Simulation summary

GGA-PBEsol run on α-cristobalite SiO2(101) with 4.9 single silanols per nm², band of the rock of CH2 bonded to C and Si (the lower in wavenumber of 2 such; one mode per cell) at the reacting site after the step O-H* + Si(nPr)(OMe)3 → O-Si(nPr)(OMe)2* + MeOH, 1.6 nm² cell (remark: not checked against measurements; the product may have lower forms; rough, from few k-points) finished: sum of the two in-plane components of the infrared intensity per cell = 2.0 km/mol
rev-vdW-DF2 run on Si(100)-(2×1), with one NH2 and one H on each dimer, and every NH2 on the same side of the row, band of the symmetric N-H stretch of NH2 bonded to Si (2 modes per cell) at the reacting site after the step N-H* + HfCl4 → N-HfCl3* + HCl, 1.2 nm² cell (remark: not checked against measurements; the product may have lower forms) finished: IR band intensity per simulation cell (electric field along the surface normal) = 4.9 km/mol